DFT results

1. PbSi3C2Ge2 in P3m1, #156, external pressure of 4 GPa: MACE-MPA-0 (machine-learned potential) volume 16 Å³ per atom
2. zincblende LiI: DFT (PBEsol) calculated band gap 4.3 eV; vs expt.: LiI (rock salt, Fm-3m): band gap 6.1 eV (mostly low-temperature values)
3. Mg2HfPbO6 in Amm2, #38: DFT (PBEsol) calculated smallest direct gap 1.196 eV
4. MgSnZn2O4 in C2/m, #12, external pressure of 8 GPa: PBE+D3(BJ) calculated smallest direct gap 1.304 eV
5. Ta2TiVC4 in Pmmm, -1.6% biaxial strain in the (010) plane: DFT (PBE) calculated band gap 0.0 eV
6. hexagonal-diamond Ge: PET-OMAD-S (machine-learned potential) lowest optical phonon at the zone centre (negative if imaginary) 60.13 cm⁻¹
7. ordered Hf0.5Ti0.5O2 in P-4m2, #115, external pressure of 5 GPa: DFT (PBE) change in volume -2.947 %
8. GeSi2O6 in C2, #5, +2.4% strain along the [001] axis, no transverse cell relaxation: DFT-LDA energy relative to the unstrained cell 2.557 meV/atom, uniaxial stress, positive in tension 2.736 GPa
9. CsAuO in Cmcm, #63: PBE0@PBE calculated band gap 3.1 eV
10. ordered Hf0.5Ti0.5Si2 in Amm2, #38, under uniaxial strain of -1% in the [001] direction: DFT (PBEsol) lattice constant a 3.604 Å, lattice constant b 3.594 Å, lattice constant c 13.74 Å, density 6.321 g/cm³, mean distance to the nearest neighbour 2.523 Å, shortest distance from Ti to its first shell of neighbours 2.594 Å
11. PbCl2-type SrF2: DFT (PBE) hole mass (harmonic mean over directions) 2.268 m_e
12. TiW2CN2 in P-6m2, #187: PET-OMat-S (machine-learned potential) shear modulus (Hill average) 233.3 GPa, Young's modulus (Hill average) 567.1 GPa, elastic constant C11 652.9 GPa, elastic constant C12 184.2 GPa, elastic constant C13 139.3 GPa, elastic constant C33 762.1 GPa
13. TiTa3NbC5 in R3m: SevenNet-l3i5 (machine-learned potential) lowest optical phonon at the zone centre (negative if imaginary) 73.48 cm⁻¹
14. LaMnGa2 in P4/mmm: DFT (PBEsol) magnetic moment 0.8 μB per atom
15. TiTaAl2 in P4/mmm: PET-OMAD-S (machine-learned potential) shear modulus (Hill average) 72.11 GPa, Young's modulus (Hill average) 182.2 GPa
16. Co10Pd5Ni in Pm: EAM (force field) lowest optical phonon at the zone centre (negative if imaginary) 73.16 cm⁻¹